DFT results

## cubic perovskite RbZnF$_3$ (Pm$\bar{3}$m)
r2SCAN results
remark: without LO-TO splitting
top zone-centre optical mode: 374 cm⁻¹

## CoPtPdNi (Cmmm), uniaxially strained by +1.5% along [001]
SevenNet-l3i5 (machine-learned potential) results
cell volume per atom: 14 A^3/atom